Simulation summary

With CCSD(T) with measured sublimation enthalpies, we obtain for the reaction Ir(MeCp)(chd)(g) + 12 H2O(g) → Ir(s) + C6H6(g) + 6 CO2(g) + 33/2 H2(g) (chd: 1,3-cyclohexadiene) a ΔH_rxn(298 K) of 4.77 eV.